| Formula | Method | Remark | εs |
|---|---|---|---|
| melt-quenched amorphous zinc gallium tin oxide (Zn0.62Ga0.28Sn0.1O1.24) | r²SCAN | a learned potential made the glass | 13.2 |
| melt-quenched amorphous Ge-Se-Sb (33 at.% Se and 18 at.% Sb, balance Ge) | r²SCAN | a learned potential made the glass | 25.8 |
| melt-quenched amorphous SiCaMgBON (22.5 at.% Si, 8.4 at.% Ca, 6.7 at.% Mg, 4.2 at.% B, 41.9 at.% O and 16.3 at.% N) | r²SCAN | a learned potential made the glass | 8.80 |
| amorphous Hf35La24Y21Zr20 oxide | r²SCAN | a learned potential made the glass | 21.7 |
| melt-quenched amorphous zirconium titanium lanthanum oxide (Zr0.81Ti0.11La0.08O1.96) | r²SCAN | a learned potential made the glass | 24.3 |
| melt-quenched amorphous Te-As-Ge-Se (27 at.% As, 19 at.% Ge and 14 at.% Se, balance Te) | r²SCAN | a learned potential made the glass | 19.3 |
| melt-quenched amorphous zinc germanium gallium hafnium oxide (Zn0.42Ge0.29Ga0.16Hf0.13O1.5) | r²SCAN | a learned potential made the glass | 12.9 |
| melt-quenched amorphous tin magnesium indium tungsten oxide (Sn0.58Mg0.2In0.16W0.06O1.78) | r²SCAN | a learned potential made the glass | 14.5 |